| crystal | case | method | remark | result |
|---|---|---|---|---|
| non-crystalline HfO₂ with 6.7 surface OH groups per square nanometer | reaction O-H* + Hf(OiPr)4 → O-Hf(OiPr)3* + iPrOH (Hf(OiPr)4 = tetraisopropoxohafnium) at a full inhibitor layer of bis(dimethylamino)dimethylsilane (bound by SiMe2(NMe2)2 + H* → SiC4H12N* + C2H7N; 1.7 per nm²), 1.19 nm² periodic slab, gas held at 10 Pa | transition-state theory on r2SCAN+rVV10 | not checked against measurements; a surface atom is drawn up, over an unknown barrier; one patch of a glass that a learned potential made; with estimated vibrations | Arrhenius activation energy of desorption of the gaseous product (250 °C) 0.73 eV; log10 of the prefactor of desorption of the gaseous product in s⁻¹ (250 °C) 17.4; log10 of the rate constant of desorption of the gaseous product in s⁻¹ (250 °C) 10.4 |
| clean Ru(0001) surface | reaction [C4H10O3Si]H* + RuO4 → [C4H10O3Si]ORuO2(OH)* at a full inhibitor layer of butyltrihydroxysilane (bound by Si(nBu)(OH)3 → SiC4H11O3* + ½ H2; 5.1 per nm²), 1.57 nm² periodic slab, gas held at 10 Pa | transition-state theory on rev-vdW-DF2//r2SCAN+rVV10 | not checked against measurements; the adsorbed precursor is ionized, so this holds only at about one per cell; with estimated vibrations | log10 of the rate constant of the reaction from the adsorbed state in s⁻¹ (250 °C) -1.8 |
| amorphous SiO2 with 4.1 OH per nm² | reaction Ru(tmm)(CO)3 → Ru(tmm)(CO)2* + CO (Ru(tmm)(CO)3 = tricarbonyl(trimethylenemethane)ruthenium) at a full inhibitor layer of octylphosphonic acid (bound by OctPO3H2 + OH* → PC8H18O3* + H2O; 4.1 per nm²), 1.45 nm² cell, gas at 10 Pa | transition-state theory on HSE06-D3(BJ)//r2SCAN+rVV10 | not checked against measurements; from a constrained structure, not a true saddle; one patch of a glass that a learned potential made; the final products' energy is unknown; the slab has a lower form; with estimated vibrations | log10 of the net rate per site in s⁻¹, ignoring competing reactions (150 °C) -73.5; log10 of the net rate per site in s⁻¹, ignoring competing reactions (250 °C) -59.8; log10 of the net rate per site in s⁻¹, ignoring competing reactions (350 °C) -50.5 |
| amorphous MoO3 with 4.1 OH per nm² (a model of molybdenum's native oxide), carrying the product of O-H* + Mo(NtBu)2(NMe2)2 → O-Mo(NtBu)2(NMe2)* + HNMe2 | reaction Mo(NtBu)2(NMe2)* + H2 → MoH(NtBu)(NHtBu)(NMe2)*, 1.46 nm² periodic slab, gas held at 10 Pa | transition-state theory on rev-vdW-DF2//r2SCAN+rVV10 | not checked against measurements; from a constrained structure, not a true saddle; one patch of a glass that a learned potential made; the product can fall back, so it assumes a further step that takes 1 s; with estimated vibrations | log10 of the net rate per site in s⁻¹, ignoring competing reactions (150 °C) -10.4; log10 of the net rate per site in s⁻¹, ignoring competing reactions (250 °C) -8.2; log10 of the net rate per site in s⁻¹, ignoring competing reactions (350 °C) -8.4; log10 of the net rate per site in s⁻¹, ignoring competing reactions (450 °C) -8.6 |
| bare W(110) | MoCl5 adsorbed on a full inhibitor layer of FC6H4NH2 (bound by FC6H4NH2 → C6H5NF* + ½ H2; 2.7 per nm²), less one molecule per cell,, 1.48 nm² cell, gas at 10 Pa | transition-state theory on optB88-vdW//r2SCAN+rVV10 | not checked against measurements; with estimated vibrations | log10 of the equilibrium fractional coverage by the intact molecule, ignoring reactions (400 °C) 0.0 |
| TiN(111) fully covered by NH groups sitting where the next N atoms would be | tricarbonyl(trimethylenemethane)ruthenium adsorbed, 0.93 nm² of surface per supercell | transition-state theory on optB88-vdW//r2SCAN+rVV10 | not checked against measurements | log10 of the rate constant of molecular desorption in s⁻¹ (150 °C) 11.4; log10 of the rate constant of molecular desorption in s⁻¹ (250 °C) 12.4 |
| bare Cu(110) | MoCl5 adsorbed on a full inhibitor layer of butanethiol (bound by BuSH → C4H9S* + ½ H2; 5.6 per nm²), 1.08 nm² cell | transition-state theory on r2SCAN+rVV10 | not checked against measurements; the adsorbed precursor has a lower state, perhaps behind a barrier; the adsorbed precursor is ionized, so this holds only at about one per cell; with estimated vibrations | log10 of the prefactor of molecular desorption in s⁻¹ (400 °C) 16.8 |
| disordered RuO₂ on Ru(0001) with an OH density of 3.8 nm⁻² (ruthenium native-oxide model) | reaction O-H* + Ru(EtCp)2 → O-Ru(EtCp)* + EtCpH (Ru(EtCp)2 = bis(ethylcyclopentadienyl)ruthenium) at a full inhibitor layer of acetylacetone (enol) (bound by Hacac + OH* → C5H7O2* + H2O; 2.5 per nm²), less one molecule per cell,, 1.57 nm² of surface per supercell | r2SCAN+rVV10 | not checked against measurements; from a constrained structure, not a true saddle; one patch of a glass that a learned potential made | transition-state energy (relative to the separated reactants) 1.13 eV; activation barrier (from the adsorbed state) 2.42 eV; shift of the transition-state energy by the inhibitor (inhibited less uninhibited surface, each at its best site) 0.85 eV |
| hydroxylated m-ZrO₂(1̄11), bridging OH coverage 4.5 nm⁻² | reaction MoO2(acac)2 → MoO2(acac)* + acac* (MoO2(acac)2 = bis(acetylacetonato)dioxomolybdenum), 1.33 nm² of surface per supercell | rev-vdW-DF2//r2SCAN+rVV10 | r2SCAN+rVV10 missed its lab check on barriers; a lower path may exist; includes a rearrangement of the surface; the saddle may be that of another motion | activation barrier (from the adsorbed state) 0.82 eV |
| Ge(100)-(2×1), with one H on each dimer atom | reaction Ge-H* + MoCl5 → Ge-Cl* + MoHCl4, 1.28 nm² cell, gas at 10 Pa | transition-state theory on rev-vdW-DF2//r2SCAN+rVV10 | this method missed its lab check on sticking probabilities; a lower path may exist; an electron probably moves on adsorption; with estimated vibrations | log10 of the net rate per site in s⁻¹, ignoring competing reactions (150 °C) 1.3; log10 of the net rate per site in s⁻¹, ignoring competing reactions (250 °C) 0.8; log10 of the net rate per site in s⁻¹, ignoring competing reactions (350 °C) 0.6; log10 of the net rate per site in s⁻¹, ignoring competing reactions (450 °C) 0.4 |
| clean Pt(111) surface | H2 adsorbed on a full inhibitor layer of acetylacetone (enol) (bound by Hacac → C5H7O2* + ½ H2; 2.4 per nm²), 1.67 nm² of surface per supercell | transition-state theory on rev-vdW-DF2//r2SCAN+rVV10 | r2SCAN+rVV10 missed its lab check on layers' densities and losses | log10 of the rate constant of molecular desorption in s⁻¹ (150 °C) 12.2; log10 of the rate constant of molecular desorption in s⁻¹ (250 °C) 12.2; log10 of the rate constant of molecular desorption in s⁻¹ (350 °C) 12.2; log10 of the rate constant of molecular desorption in s⁻¹ (450 °C) 12.1 |
| amorphous TiO₂ with 4.1 OH per nm² after the reaction O-H* + MoO₂(acac)2 → O-MoO₂(acac)* + Hacac | reaction MoO2(acac)* + H2 → MoHO2* + Hacac, 1.46 nm² periodic slab, gas held at 10 Pa | transition-state theory on ωB97M-V//r2SCAN+rVV10 | not checked against measurements; a higher saddle may lie on the way; one patch of a glass that a learned potential made; the precursor's own reaction is doubtful | log10 of the net rate per site in s⁻¹, ignoring competing reactions (150 °C) -16.7; log10 of the net rate per site in s⁻¹, ignoring competing reactions (250 °C) -12.9; log10 of the net rate per site in s⁻¹, ignoring competing reactions (350 °C) -10.3; log10 of the net rate per site in s⁻¹, ignoring competing reactions (450 °C) -8.5 |